{"compound": "In-Zn-O in the amorphous phase (In:Zn at. ratio 1:1)", "system": "O vacancy (charge +1; the missing O was bonded to 2 In and 1 Zn; nearest metals In at 2.0 Å, Zn at 2.1 Å, In at 2.2 Å, In at 3.1 Å and In at 3.3 Å)", "method": "HSE06", "remark": "not checked against measurements; a learned potential made the glass; it may ionize in a larger cell", "energy relative to the average of the two neighboring charge states (positive if this form is never stable) [eV]": 0.85}
{"compound": "4H-silicon carbide", "system": "C-H pair (C_Si–H_i), 4H polytype, charge 0, spin 1/2, on the hexagonal site of Si, about Cs symmetry, nucleus: C with 1 C at 1.57 Å and 3 Si at 1.91 to 2.00 Å, 1.57 Å from the atom with the most spin", "method": "HSE06", "isotropic HFCC for ¹³C [MHz]": -22.1, "¹³C anisotropic hyperfine parameter b (A∥ = a + 2b) [MHz]": -0.57, "net spin within the atom's Voronoi cell [electrons]": 0.001, "s-projected spin magnetization within the atom's PAW sphere [electrons]": -0.004, "p contribution to the site's PAW-sphere spin magnetisation [electrons]": -0.015}
{"compound": "gallium nitride", "system": "Ga-site Na, charge state -2, free-carrier scattering neglected, defect concentration 1 × 10²⁰ cm⁻³, T = 300 K, RTA", "method": "HSE06 (partly with r²SCAN force constants) + T-matrix and Boltzmann transport", "remark": "the same calculation in r2SCAN missed its lab check on dopants that give free carriers; the defect's scattering is probably a little low", "phonon frequency f_50 at 50% of the accumulated κ_ph [THz]": 2.3, "phonon MFP Λ at κ_cum/κ_L = 50% [nm]": 620}
{"compound": "amorphous InGaZnO4 (cooled at 270 K/ps)", "system": "In atom (bonded to 5 O; to 6 O without the defect; 3.32 Å from the defect) at interstitial H (charge -1; as H on metal; nearest metals Zn at 1.6 Å, In at 1.8 Å, Zn at 3.0 Å, Ga at 3.2 Å and In at 3.3 Å)", "method": "r²SCAN", "remark": "such values missed their lab check, which had only other elements; a learned potential made the glass; usually not the lowest form at this charge; includes a lasting rearrangement of the glass", "QCC C_Q for In-115 [MHz]": 260, "electric field gradient asymmetry parameter": 0.54}
{"compound": "isolated Ta atom adsorbed at the B-type ledge of Cu(111) (triangular microfacet geometry)", "method": "PBEsol", "remark": "the same calculation in r2SCAN+rVV10 missed its lab check on barriers; the adatom is metastable, as it's lower once it enters or rearranges the surface; functionals disagree on its spin", "upper-terrace surface diffusion activation energy, hop mechanism [eV]": 0.072, "energy barrier for hops parallel to the step, at its lower edge [eV]": 0.360, "E_a for step descent by hopping (initial state at the upper step edge) [eV]": 1.152, "ES barrier for descent by hopping, E_saddle(step) − E_saddle(terrace) [eV]": 1.080, "step-descent barrier by exchange, from the upper step edge [eV]": 0.039, "Ehrlich–Schwoebel barrier for exchange (step-descent saddle energy minus terrace saddle energy) [eV]": -0.033}
{"compound": "reaction Mo(EtCp)2* → Mo(cyclo[C(CHCH3)CHCHCHCH])(EtCp)* + H* on Mo(110)", "method": "rev-vdW-DF2", "breaking C-H bond distance at the TS [Å]": 1.57, "magnitude of the imaginary frequency at the transition state in the rigid-slab approximation [cm⁻¹]": 911, "q_ads(TS), net Bader charge [e]": -1.41, "ZPE correction to E_a,fwd [eV]": -0.13}
{"compound": "β-ZrF4(100) carrying one extra ZrF4 formula unit", "system": "added Zr atom (originally bonded to 6 F) carrying 1 Me2amd (the surface has 1 F fewer; Me2amd = N,N'-dimethylacetamidinate), 1.54 nm² surface cell", "method": "r²SCAN+rVV10", "Bader charge of the Zr atom [e]": 2.75, "total Bader charge on the ligands [e]": -0.42, "Zr atom outward displacement [Å]": 0.11, "bond length from the Zr atom to its nearest bonded surface atom [Å]": 2.13, "remaining surface coordination of the Zr atom, ligands excluded": 4}
{"compound": "gas-phase ligand exchange Ru(dmpd)2 + Al(CH3)3 → Ru(dmpd)(CH3) + Al(dmpd)(CH3)2", "system": "dmpd: 2,4-dimethylpentadienyl", "method": "PW6B95-D3(BJ)//ωB97X-D3(BJ)", "remark": "not checked against measurements", "ΔH_TS (298 K, singlet, step 1 of 2, vs. separated reactants) [kJ/mol]": 45.2}